r2SCAN+U+rVV10 run on Fe2NiCl6 in P-3m1 (remark: the magnetic order is undecided) finished: maximum atomic magnetic moment μ_max = 3.60 μB, μ_0M_s = 0.00 T, energy of the lowest non-ferromagnetic order relative to the ferromagnetic state = -1 meV per magnetic atom